Simulation summary

DFT-PBEsol run on rhombohedral LAO, migration of the Pd interstitial, path: the lowest for long-range travel, charge +2 (remark: rough, as the host's stress is far from linear; depends on the cell's size; not checked against measurements) finished: minimum eigenvalue of ΔP_ij = P_ij(saddle) − ⟨P_ij(ground state)⟩, averaged over orientations, P being the elastic dipole tensor (positive for expansion) = -10.3 eV, middle principal value of the elastic dipole difference between the transition state and the orientational average of the ground state, positive for expansion = 2.5 eV, maximum eigenvalue of the elastic dipole difference P_saddle − ⟨P_gs⟩, with ⟨ ⟩ the average over orientations (positive = expansive) = 23.0 eV